r2SCAN+rVV10 gives the etch step *OH + *OH → *O + H2O(g) (H2O forming from OH and a neighbouring OH; once the site has reacted with 2 HBr) on bixbyite-structured Y$_2$O$_3$ (111) surface without adsorbates (1.94 nm² surface cell) (remark: the saddle may be that of another motion; charges from the smooth valence density) a QTAIM charge of the reacting H atom in the transition state of 0.67 e.